DFT results

bare Mo(110) surface, C atom (bonded to O and 2 C, and to Mo of the surface; C-O 1.41 Å, C-C 1.47 to 1.51 Å, C-surface Mo 2.22 Å) of intact adsorbed hexafluoroacetylacetone (enol), surface concentration Γ = 0.89 nm⁻² by r2SCAN ΔSCF on r2SCAN+rVV10 geometries (remark: its lab check passed, but had no case like this) => binding energy E_b of the carbon 1s level with respect to the Fermi energy after calibration to one experimental line 285.44 eV
NdInO3 (4H), at zero stress by HSE06 on r2SCAN+rVV10 geometries (remark: not checked against measurements; the 4H hexagonal cell is probably only metastable; the 4H hexagonal cell's phonons weren't tested) => total energy with respect to the perovskite phase 475.1 meV per formula unit
gaseous GaMe2(hfac), hfac: hexafluoroacetylacetonato by PBE0-D3(BJ) => electric dipole moment 0.76 D, HOMO level -7.69 eV, calculated HOMO-LUMO energy gap 4.70 eV, ZPE correction to the electronic energy 366.3 kJ/mol, S°_298 571 J/(mol K), harmonic wavenumber of the strongest infrared band 1242 cm^-1
hydroxylated monoclinic HfO2(-111), with 2.3 terminal OH and 2.3 bridging OH per nm², reaction O-H* + SiH2(NEt2)2 → O-SiH2(NEt2)* + HNEt2 (first ligand exchange), 1.31 nm² cell by transition-state theory on rev-vdW-DF2//r2SCAN+rVV10 (remark: r2SCAN+rVV10 missed its lab check on barriers; a barrierless path may exist; a higher saddle may lie on the way; a lower path may exist; the products lie above the transition state; the reference surface relaxed to a lower form) => lg(k/s⁻¹), adsorbed state → TS, at 100 °C 10.5, lg(k/s⁻¹), adsorbed state → TS, at 200 °C 10.9, lg(k/s⁻¹), adsorbed state → TS, at 300 °C 11.1, lg(k/s⁻¹), adsorbed state → TS, at 400 °C 11.3
amorphous In-Zn oxide (In:Zn = 1:3), O atom (neighbours Zn at 1.96 Å (which has 4 O), Zn at 1.98 Å (4 O), In at 2.06 Å (5 O), Zn at 2.34 Å (5 O)), defect-free, quenched sample 4, 1 eV broadening, energy scale calibrated to ZnO's measured peak by LAK with a full core hole on r2SCAN geometries (remark: such values missed their lab check; a learned potential made the glass) => oxygen K-edge XAS onset (0.25 Mb cross-section threshold) 531.61 eV, normalized first moment of the O K-edge XAS spectrum over 528–548 eV 538.29 eV, energy of the 1st of 3 peaks in the oxygen K-edge X-ray absorption spectrum 534.9 eV, energy of the 2nd of 3 maxima in the oxygen K-edge X-ray absorption spectrum 538.9 eV, O K-edge XAS peak energy E_peak (3rd of 3) 543.5 eV
hydrogen interstitial (H_i) in a-In-Ga-Zn-O with In:Ga:Zn = 3:1:1, q = +1, hydroxyl site: O coordinated by In (2.18 Å), In (2.23 Å), In (2.32 Å), next O 1.75 Å away from H by r2SCAN (remark: a learned potential made the glass; this method's wavenumbers just missed their lab check) => harmonic O-H stretching frequency 3079 cm^-1, r(O–H) 0.998 Å, H Bader charge 0.62 e
gaseous FeI(CO)3, name: tricarbonyliodoiron by binary-encounter-Bethe (BEB) theory on Hartree-Fock orbitals with an ωB97M-V threshold (remark: not checked against measurements; Hartree-Fock's electronic state may differ from DFT's; a ground state's spin is unsure) => total electron ionization cross section at 70 eV 15.1 Å², total electron ionization cross section at 100 eV 15.1 Å², total electron ionization cross section at 200 eV 12.7 Å², total electron ionization cross section at 500 eV 7.88 Å², total electron ionization cross section at 1000 eV 4.92 Å²
otherwise H-covered 4H-SiC(0001), reaction BH2* → BH* + H* (decomposition of an adsorbed fragment; the group's H moves to a surface Si atom that is two bonds from its site) at two neighbouring top atoms (Si-BH2 and bare Si), 0.98 nm² cell by rev-vdW-DF2//r2SCAN+rVV10 (remark: r2SCAN+rVV10 missed its lab check on barriers) => activation barrier 0.66 eV, backward reaction barrier 0.13 eV
two-atom system of uncharged Cs and Au in free space, lowest electronic state identified by scalar-relativistic r2SCAN => HOMO energy at 0.4 Å -4.14 eV, HOMO energy at 0.45 Å -4.34 eV, HOMO energy at 0.5 Å -3.81 eV, HOMO energy at 0.6 Å -4.59 eV, HOMO energy at 0.7 Å -1.76 eV, HOMO energy at 0.8 Å -2.61 eV
Si(111), with one H on each top Si atom, after adsorbing 3.5 H per nm², 1.15 nm² cell by r2SCAN+rVV10 (remark: a rebuilt layer, which a real surface needn't reach; from a provisional projection) => arithmetic mean of the H-Si ICOHP over added H atoms bonded to 1 Si -6.05 eV, mean H-Si bond order (ICOBI) for added H bonded to 1 Si 0.91
gas-phase dissociative ionization e⁻ + Cu(acac)(CO) → Cu(CO)⁺ + acac + 2 e⁻, acac: acetylacetonato by B2GP-PLYP-D3(BJ)//ωB97X-D3(BJ) (remark: not checked against measurements) => E_th (thermochemical, 0 K) 11.37 eV
Si4O5N2 on Si(001), O atom (bonded to 2 Si at 1.62 to 1.65 Å with an angle of 166°; 3.3 Å from the defect's centre; 0.6 Å into the amorphous Si4O5N2 from the interface) at a Si dangling bond (backed by three Si, a centre of the Pb family) with added F (charge 0; 0.9 Å into the Si from the interface) in a stack by r2SCAN ΔSCF on HSE06 geometries (remark: atoms' shifts narrowly missed their lab check; one small model of the interface) => ΔE_B(O 1s) referenced to the average line position inside the a-Si4O5N2 layer without the defect -0.85 eV
breakdown of CH3CH2C(C)(O)CHCHC already adsorbed on rhodium (211) into CH3CH2C(O)CHCHC* and adsorbed C by harmonic transition-state theory on r2SCAN+rVV10//rev-vdW-DF2 (remark: the same calculation in rev-vdW-DF2 missed its lab check on barriers; the slab's lower magnetic state isn't used) => base-10 logarithm of the forward reaction rate constant in s⁻¹ at 200 °C 4.5, base-10 logarithm of the forward reaction rate constant in s⁻¹ at 300 °C 6.0, base-10 logarithm of the forward reaction rate constant in s⁻¹ at 400 °C 7.1, log10 k_b (s⁻¹ per site, unit coverages) at 300 °C -0.1
silylated alpha-cristobalite SiO2 (101) surface, 2.4 O-SiMe3 and 2.4 OH per square nanometer, etch step (*O)Si(CH3)3 + FNO(g) → (*O)SiF(CH3)2 + CH3(NO)(g) (FNO replacing CH3), surface area of 1.63 nm² per cell by rev-vdW-DF2//r2SCAN+rVV10 (remark: r2SCAN+rVV10 missed its lab check on barriers; a lower path may exist; a structure isn't fully relaxed) => energy barrier of the back reaction from the adsorbed products 3.17 eV
Be-alloyed rock-salt MgO containing 4 Be in place of Mg per 16 formula units, one quasi-random atomic arrangement, lattice vectors frozen at their stress-free values, symmetry P1, pseudo-cubic axes a, b, c from shortest to longest, one domain at 0 K by r2SCAN+rVV10 with PBEsol's Born charges and ε∞ (remark: this method missed its lab check; r2SCAN+rVV10 misses the rise in permittivity seen in real (Be,Mg)O films) => lowest principal value of the static dielectric constant κ 8.69, middle eigenvalue of the static dielectric tensor 9.09, largest principal static dielectric constant 11.0
gas-phase reaction InMe2(NEtMe) → InMe2(NHMe) + C2H4 by PBE0-D3(BJ) (remark: not checked against measurements) => reaction enthalpy at 298 K 92.1 kJ/mol, ΔS of reaction at T = 298 K and p = 1 bar 165 J/(mol K)
InGaZnO4 in a low-density amorphous state at 4.75 g/cm³, O atom (neighbours In at 2.06 Å (which has 4 O), In at 2.16 Å (5 O), Zn at 2.16 Å (4 O), In at 2.34 Å (6 O); 2.42 Å from the defect) at an O vacancy (charge +2; the missing O was bonded to 2 In and 2 Zn; nearest metals Zn at 1.9 Å, Zn at 2.3 Å, In at 2.3 Å, In at 3.0 Å and Zn at 3.3 Å) by r2SCAN (remark: not checked against measurements; a learned potential made the glass; the structure isn't a minimum in HSE06; includes a lasting rearrangement of the glass; without the cell's charged background, about 0.2 eV higher per unit of positive charge; with the core hole its sign may differ) => initial-state O 1s core-level binding energy shift relative to the O average in the defect-free film 0.41 eV, initial-state O 1s core-level shift (CLS) from the same atom's binding energy in the pristine structure 0.81 eV
gas-phase reaction Hf(MeCp)2(CH3)2 + SiH3OH → Hf(OSiH3)(MeCp)2(CH3) + CH4, second reactant: a molecular model of a lone silanol, in its smallest model; surface modeled: silica by ωB97X-D3(BJ) => r_Hf–O (new bond in product 1) 1.98 Å, first-product Mayer bond order for the newly created Hf–O bond 0.91, first product's Hirshfeld charge on hafnium 0.58 e, newly formed H–C bond distance in product 2 1.10 Å, H-C Mayer BO (bond formed, product 2) 1.00
bare (100) face of TiN, MoO2Cl2 adsorbed on a full inhibitor layer of thiophene (bound by thiophene → C4H3S* + ½ H2; 3.9 per nm²), less one molecule per cell,, A = 1.78 nm² per cell by r2SCAN+rVV10 => shortest adsorbate–surface Mo–N distance (Mo of the adsorbate, N of the surface) 2.13 Å, shortest adsorbate–surface O–Ti distance (O of the adsorbate, Ti of the surface) 1.76 Å, precursor Mo height relative to the top of the undisturbed layer (highest heavy atom) -2.4 Å, net Bader charge on the adsorbed molecule -1.26 e
bare Pt(111) surface, O atom (in C9H9O3Ru; bonded to C; O-C 1.17 Å; one of 2 alike) of the adsorbed product of the step Ru(dmbd)(CO)3 → C9H9O3Ru* + H* (Ru(dmbd)(CO)3 dissociates at a C-H bond of one of the diene's methyls; dmbd = 2,3-dimethylbutadiene), surface concentration Γ = 0.94 nm⁻² by r2SCAN ΔSCF on r2SCAN+rVV10 geometries (remark: not checked against measurements; the program warned about the relaxation's electronic state; the product may have lower forms) => O 1s CLS after adding the surface's pre-adsorption work function (ref. O bonded to C in Ru(dmbd)(CO)3 gas) -2.25 eV, initial-state part of the O 1s shift (relative to O bonded to C in gaseous Ru(dmbd)(CO)3, after adding the adsorbate-free surface's work function) 0.29 eV, final-state (screening) part of the O 1s shift (relative to O bonded to C in gaseous Ru(dmbd)(CO)3, after adding the adsorbate-free surface's work function) -2.54 eV
gas-phase dissociative ionization e⁻ + SiMe2(NEt2) → SiMe(NEt2) + CH3⁺ + 2 e⁻ by PBE0-D3(BJ)//ωB97X-D3(BJ) (remark: not checked against measurements) => E_th (thermochemical, 0 K) 12.16 eV
first transition state in the aqueous cleavage of the Si-O bond of Si(OSiH3)2(CH3)-OSiH3 (a cluster model of a low-k organosilicate) by NH2O⁻, 3 further explicit waters, etchant at 1 mol/L, associative path; at this point: Si-O forms by B3LYP-D4/C-PCM => internuclear distance of the scissile Si–O bond to the leaving group 1.646 Å, imaginary frequency (absolute value) 96 cm^-1, d(Si–O) of the forming bond 2.617 Å, forming bond–leaving group bond angle 76 °
gas-phase reaction Ta(OMe)5 + H2O → Ta(OH)(OMe)4 + MeOH by ωB97M-V//PBE0-D3(BJ) (remark: not checked against measurements) => reaction enthalpy at 298 K 5.9 kJ/mol, G(products) − G(reactants) at 298 K and 1 bar 4 kJ/mol, G(products) − G(reactants) at 500 K and 1 bar 1 kJ/mol, G(products) − G(reactants) at 700 K and 1 bar -2 kJ/mol
amorphous In-Ga-Zn-O (In:Ga:Zn = 1:2:1), O atom (neighbours Ga at 1.89 Å (which has 4 O), In at 2.20 Å (5 O), In at 2.24 Å (5 O); 2.34 Å from the defect) at an O vacancy (charge +1; the missing O was bonded to 3 In; nearest metals In at 2.0 Å, In at 2.2 Å, In at 2.8 Å, Ga at 3.3 Å and Ga at 3.9 Å) by r2SCAN (remark: a learned potential made the glass; this form is never the stable one in HSE06) => s contribution to the local spin moment in the PAW sphere 0.008 electrons, p-electron spin moment of the atom within its PAW sphere 0.050 electrons
amorphous Al2SiO5, reaction Si-O + NH3 → Si-NH2 + H-O of one molecule with one Si-O bond, at one 1.6 Å bond picked for a low product, with the attacked Si bonded to 4 O, and the leaving O to 1 Si and 1 Al at an angle of 156° to the bond by rev-vdW-DF2 on r2SCAN+rVV10 geometries (remark: the same calculation in r2SCAN+rVV10 missed its lab check on reaction energies; a learned potential made the glass; other bonds change too; the search is unsure in glasses with a metal) => E(product) − E(empty glass) − E(free molecule) -0.60 eV
the asymmetric 27.8° grain boundary (2 -8 7)/(-10 4 1) (Σ13) in L12 Al3Li by r2SCAN (remark: not checked against measurements; sensitive to the k-points) => GB energy 0.56 J/m²
antipolar Pbca phase of ZrO2 with 6.25% Si substitution on the cation sublattice, in-plane cell vectors of the polar phase's (001) plane scaled by -1% biaxial strain, own orientation of lowest energy, one special quasi-random Zr30Si2O64 cell by LDA (remark: not checked against measurements) => energy referenced to the polar Pca21 film 7.0 meV per formula unit
F on Se's site in free-standing monolayer InSe by HSE06 (remark: a lower bound, as the guest's own compounds aren't counted; not checked against measurements) => E^f(q = 0) at the In-rich limit, F chemical potential set by gaseous F2 -2.20 eV, E^f(q = 0) at the Se-rich limit, F chemical potential set by gaseous F2 -0.91 eV
rutile-type TiO2 with 1 Al and 1 Ta substituted on the Ti sublattice per 8-formula-unit cell, (101) epilayer commensurately strained on RuO2, most stable atomic arrangement identified, sp. gr. P1 by r2SCAN+rVV10 (remark: not checked against measurements; for one orientation of the dopants) => strain energy relative to the unstrained cell 14.2 meV per formula unit, mean in-plane stress (positive for tension) -4.9 GPa, basal-parameter misfit strain imposed on the film plane (+ tensile, − compressive) -2.50 %, in-plane strain imposed via lattice parameter c (positive = tensile) 5.04 %
amorphous In-Ga-Zn-O (In:Ga:Zn = 2:2:1), O atom (bonded to 3 In and 1 Ga; 3.86 Å from the defect) at interstitial H (charge -1; as a hydroxyl; nearest metals Ga at 2.4 Å, In at 2.6 Å, In at 2.7 Å, In at 3.2 Å and In at 3.2 Å) by LAK on r2SCAN geometries (remark: such values missed their lab check; a learned potential made the glass; metals trap two of the electrons, and in HSE06 such forms are almost never as stable as charge +1; includes a lasting rearrangement of the glass) => ¹⁷O quadrupole coupling C_Q (eQV_zz/h) 2.60 MHz
WC (P-6m2, #187), vacancy-mediated Ag diffusion, substituting for C, as a complex with a vacant C site by RPBE on r2SCAN geometries (remark: not checked against measurements; an upper bound; activation energies built on it missed their lab check) => migration barrier within the (001) plane 3.41 eV, upper bound on the 3D migration barrier 4.71 eV, highest saddle-point energy for solute jumps, relative to the most stable solute–vacancy pair 1.53 eV
second transition state in the aqueous cleavage of the Si-O bond of Si(NH2)3-OSiH3 (a cluster model of silicon oxynitride) by HF, 3 further explicit waters, etchant at 1 mol/L, associative path; at this point: 2 H transfers by ωB97M-V/SMD//B3LYP-D4 => Si(central)–O(leaving) Wiberg index 0.59, charge of the central Si in Knizia's intrinsic atomic orbital scheme 1.77 e, leaving-oxygen IAO charge -1.03 e